DFT results

SevenNet-l3i5 (machine-learned potential) predicts that Cu3Te2Se (space group P-6m2) has a formation energy of -0.05 eV atom⁻¹. DFT-PBE gives copper scandium gallium oxide (Cu2ScGaO4) (space group P312) a formation energy of -1.81 eV atom⁻¹. DFT-PBE gives ordered AlAs0.5Sb0.5 (space group P-4m2) a formation energy of -0.30 eV atom⁻¹. optB86b-vdW gives NbW2MoS8 (space group Pmm2) (remark: doubtful: it includes the strain energy of another functional's geometry) a formation energy of -1.05 eV atom⁻¹. SevenNet-0 (machine-learned potential) gives lithium scandium fluoride (LiScF4) (space group R-3m) a formation energy of -3.48 eV atom⁻¹. DFT-PBEsol gives Pt3Si7 (space group Im-3m) (remark: doubtful: it includes the strain energy of another functional's geometry) a formation energy of -0.22 eV atom⁻¹. DFT-PBE gives CdZnNb2O7 (space group C2) a formation energy of -2.12 eV atom⁻¹. PET-MAD-S 1.6 (machine-learned potential) predicts that strontium palladium arsenide (SrPd2As2) (space group I4/mmm) has a formation energy of -0.84 eV atom⁻¹.